Computed values

r²SCAN+rVV10 gives the reaction P2(g) → P2* (adsorption of a growth species) on bare germanium (001) wafer surface, 2×1 reconstructed (2.56 nm² cell) (remark: not checked against measurements) an adsorption energy (negative if bound) of -2.56 eV.

rev-vdW-DF2//r²SCAN+rVV10 predicts that AlCl₃ adsorbed on α-cristobalite SiO₂(101) with 4.9 OCH₃ per nm² (coverage 0.61 per nm², intact) (remark: not checked against measurements; at best metastable, as a reacted form is lower in r2SCAN+rVV10) has an adsorption energy (against half a free Al2Cl6 molecule) of -0.75 eV.

rev-vdW-DF2 on r²SCAN+rVV10 geometries gives one He atom on free-standing monolayer h-BN with a ten-atom hole (two fused rings) whose 8 rim atoms each carry one H (the relaxed defect's two sides differ, and one is called the upper) (remark: r2SCAN+rVV10 missed its lab check on the few such cases measured) an adsorption energy (in its physisorption well on the upper side, negative if bound) of -0.025 eV.

HSE06-D3(BJ) on r²SCAN+rVV10 geometries predicts that one O2 molecule on free-standing pristine monolayer 1H-MoS2 (remark: r2SCAN+rVV10 missed its lab check on the few such cases measured; the gas may also react with the sheet) has an adsorption energy (in its physisorption well, negative if bound) of -0.113 eV.

rev-vdW-DF2 gives trimethylaluminium on clean TiC(100) (coverage 0.82 per nm², intact) (remark: the same calculation in r2SCAN+rVV10 missed its lab check) an adsorption energy (against half a free Al2Me6 molecule) of -1.24 eV.

RPBE-D3//r²SCAN+rVV10 gives AlCl3 adsorbed on bare Cu2O(111) (coverage 0.81 per nm², intact) (remark: not checked against measurements; distant slab atoms move, so it may depend on the cell's size; the surface is metastable, as it has a lower form) an adsorption energy (against half a free Al2Cl6 molecule) of -2.47 eV.

RPBE-D3(0) on r²SCAN+rVV10 geometries gives one H2 molecule on free-standing monolayer 1H-WSe2 with one Se vacancy in the upper face (remark: r2SCAN+rVV10 missed its lab check on the few such cases measured; the molecule can also react with the sheet) an adsorption energy (in its physisorption well on the upper side, negative if bound) of -0.119 eV.

r²SCAN+rVV10 on rescaled rev-vdW-DF2 geometries gives H adsorbed on Sc-terminated ScSi(010) (axes c < a < b, 1.7 H atoms/nm², most stable site) (remark: the same calculation in rev-vdW-DF2 missed its lab check on pure metals) an adsorption energy (H taken from gaseous ½ H2, negative if exothermic) of -0.39 eV.

HSE06-D3(BJ)//r²SCAN+rVV10 predicts that the reaction GaCH3(g) → GaCH3* (adsorption of a growth species) on clean GaP(110) slab (1.25 nm² cell) (remark: not checked against measurements) has an adsorption energy (negative if bound) of -2.12 eV.

RPBE-D3(0) on r²SCAN+rVV10 geometries gives one H2 molecule on free-standing monolayer h-BN with a four-atom hole (one N and its three neighbours) whose 6 rim atoms each carry one H (remark: r2SCAN+rVV10 missed its lab check on the few such cases measured) an adsorption energy (in its physisorption well, negative if bound) of -0.089 eV.

vdW-DF2 gives adsorbed AlCl₃ on θ-phase TaN(0001) with every next-layer N site taken by NH (coverage 1.12 per nm², intact) (remark: not checked against measurements; an idealized termination; a bond of the surface opens) an adsorption energy (against half a free Al2Cl6 molecule) of -0.94 eV.

rev-vdW-DF2//r²SCAN+rVV10 predicts that AlCl₃ on hydroxyl-covered monoclinic HfO₂ (1̄11) with μ1-OH, bridging OH and H₂O densities of 2.3, 2.3 and 2.3 nm⁻², respectively (coverage 0.76 per nm², intact) (remark: not checked against measurements; a bond of the surface opens) has an adsorption energy (against half a free Al2Cl6 molecule) of -1.93 eV.

ωB97M-V//r²SCAN+rVV10 gives the reaction InCH3(g) → InCH3* (adsorption of a growth species) on adsorbate-free GaN(101̄0) (1.32 nm² cell) (remark: not checked against measurements) an adsorption energy (negative if bound) of -2.18 eV.

HSE06-D3(BJ) on r²SCAN+rVV10 geometries predicts that one Ne atom on free-standing monolayer h-BN with a ten-atom hole (two fused rings) whose 8 rim atoms each carry one H (the relaxed defect's two sides differ, and one is called the upper) (remark: r2SCAN+rVV10 missed its lab check on the few such cases measured) has an adsorption energy (in its physisorption well on the upper side, negative if bound) of -0.026 eV.

HSE06-D3//r²SCAN+rVV10 gives AlMe2Cl adsorbed on fluorinated anatase TiO2(001), with 4.7 terminal F per nm² (coverage 0.78 per nm², intact) (remark: not checked against measurements; the real surface's reconstruction is left out) an adsorption energy (against half a free [AlMe2Cl]2 molecule) of -0.85 eV.

HSE06-D3//r²SCAN+rVV10 predicts that DMAC (AlMe2Cl) on bare AlN(101̄0) (coverage 1.08 per nm², intact) (remark: not checked against measurements; at best metastable, as a reacted form is lower in r2SCAN+rVV10) has an adsorption energy (against half a free [AlMe2Cl]2 molecule) of -3.02 eV.

RPBE-D3//r²SCAN+rVV10 predicts that AlMe2Cl adsorbed on β-Si3N4(0001) with 6.0 NH2 and 6.0 NH per nm² (coverage 0.67 per nm², intact) (remark: not checked against measurements) has an adsorption energy (against half a free [AlMe2Cl]2 molecule) of -1.08 eV.

r²SCAN+rVV10 on rescaled rev-vdW-DF2 geometries gives O adsorbed on Al-terminated RuAl(100) (1.4 O atoms/nm², most stable site) (remark: the same calculation in rev-vdW-DF2 missed its lab check on pure metals) an adsorption energy (O taken from gaseous H2O minus H2, negative if exothermic) of -1.15 eV.

r²SCAN+rVV10 predicts that AlMe2Cl adsorbed on bare amorphous Al2O3 (coverage 0.90 per nm², intact) (remark: not checked against measurements; one small patch, and a learned potential made the glass; at best metastable, as a reacted form is lower in r2SCAN+rVV10) has an adsorption energy (against half a free [AlMe2Cl]2 molecule) of -2.13 eV.

rev-vdW-DF2 predicts that AlCl₃/O-terminated TiN(111), O filling the next N layer, one in three O bearing H (coverage 1.08 per nm², intact) (remark: not checked against measurements; an idealized termination) has an adsorption energy (against half a free Al2Cl6 molecule) of -1.69 eV.

RPBE-D3(0) on r²SCAN+rVV10 geometries gives one Ar atom on free-standing monolayer 1H-MoS2 with O in place of one S of the upper face (remark: r2SCAN+rVV10 missed its lab check on the few such cases measured) an adsorption energy (in its physisorption well on the upper side, negative if bound) of -0.133 eV.

rev-vdW-DF2 on r²SCAN+rVV10 geometries gives a single Ne atom on a pristine freestanding 1H-MoSe₂ monolayer (remark: r2SCAN+rVV10 missed its lab check on the few such cases measured) an adsorption energy (in its physisorption well, negative if bound) of -0.034 eV and an energy relative to the free gas (in its well within the opening) of 6.65 eV.

HSE06-D3(BJ) on r²SCAN+rVV10 geometries predicts that a single Kr atom on free-standing nanoporous graphene (one hexagon of six C atoms removed, 6 pore-edge atoms substituted by O) (remark: r2SCAN+rVV10 missed its lab check on the few such cases measured) has an adsorption energy (in its physisorption well, negative if bound) of -0.153 eV.

BEEF-vdW on rescaled rev-vdW-DF2 geometries gives surface-bound atomic silicon on copper (111) (2.0 Si atoms/nm², most stable site) (remark: the same calculation in rev-vdW-DF2 missed its lab check on pure metals) an adsorption energy (Si taken from solid Si, negative if exothermic) of 0.81 eV.